Calculations on the (11-20) surface of BeZnTe2 [P3m1] (6.2 Å film) with PBEsol yield an ionization potential of 5.5 eV.
Calculations on the (0001) surface of Al4CuIr2 [R-3m] (13.3 Å film) with HISS+SOC (remark: doubtful: it includes the strain energy of another functional's geometry) yield a surface energy σ of 1.7 J m⁻².
With HSE06, we obtain for Zn3SrBa2O6 [C2] a G_H of 36.59 GPa, an E_Hill of 97.06 GPa, a mixing energy relative to BaZnO2 and SrZnO2 in the P3121 structure of 2.399 meV/atom, a Poisson's ratio (Hill) of 0.326, a polycrystalline longitudinal sound velocity of 5.048 km/s and a S-wave velocity of the polycrystalline material of 2.564 km/s.
With PBEsol, we obtain for a fluorine-for-oxygen substitution (site 2 of 4) in JBW-type silicon dioxide (1 in 24) a net spin magnetization integrated over the cell of 1 μB.